Ca5Mg2In (Pbam) by DFT (r2SCAN) => Drude plasma energy ħΩ_p 2.77 eV, root mean square (RMS) electron velocity on the Fermi surface 3.55 ×10⁵ m/s, λ × ρ0 24.8 ×10⁻¹⁶ Ω m², ħω_p,min 2.58 eV, highest plasma frequency ωp in any direction 2.90 eV, resistivity–mean free path product along the best axis 22.2 ×10⁻¹⁶ Ω m²